Calculated properties

## Ni2AuSn (space group Fm-3m)
PBEsol results
cell length a: 6.109 Å

## Ge2Si (space group Pmn21)
LDA results
cell length a: 3.930 Å
lattice parameter b: 11.78 Å
lattice constant c: 5.535 Å